First-principles data

| Formula | Space group | System | Theory | Volume [Å³ per atom] |
|---|---|---|---|---|
| rhombohedral CaCu$_{3}$ | R$\bar{3}$m, #166 | - | PET-OMat-S (machine-learned potential) | 18.2 |
| monoclinic InSnBr$_{3}$ | C2/m, #12 | - | DFT-r2SCAN | 36.2 |
| Nb2Pd | P4/nmm | at 2 GPa | DFT-r2SCAN | 16.8 |
| rhombohedral ordered Sn$_{0.9}$Si$_{0.1}$ | R3m, #160 | (0001) in-plane biaxial strain of +1% | DFT-r2SCAN | 34.2 |
| tetragonal Ni$_{4}$Zn$_{3}$Al | I4/mmm, #139 | pressure: 5 GPa | r2SCAN+rVV10 | 11.2 |
| hexagonal CaAuAs | P6$_{3}$mc, #186 | - | r2SCAN-L | 22.5 |
| rhombohedral Li$_{4}$MgN$_{2}$ | R$\bar{3}$m, #166 | - | DFT-r2SCAN | 10.8 |
| orthorhombic YTaN$_{2}$O | Pmc2$_{1}$, #26 | - | vdW-DF3-opt2 | 12.6 |
| rhombohedral Ga$_{5}$PAs$_{3}$Sb | R3m, #160 | +0.75% axial strain in the [11$\bar{2}$0] direction | DFT-PBEsol | 23.3 |
| tetragonal AuH$_{4}$WNS$_{4}$ | I$\bar{4}$, #82 | - | r2SCAN+D3(BJ) | 16.3 |
| MoWFe8 | Cmmm | - | DFT-r2SCAN | 12.4 |
| trigonal CGe$_{5}$Si$_{2}$ | P3m1, #156 | - | DFT-PBEsol | 19.3 |
| Pb2SeTe | R-3m | - | optB88-vdW | 33.8 |
| hexagonal CaPtP | P6$_{3}$/mmc, #194 | - | DFT-PBEsol | 19.6 |
| orthorhombic Hf$_{2}$ZrNbN$_{4}$ | Pmmm, #47 | - | DFT-HSE06 | 11.4 |
| Ti2PtAl3 | R-3m | - | SevenNet-0 (machine-learned potential) | 15.8 |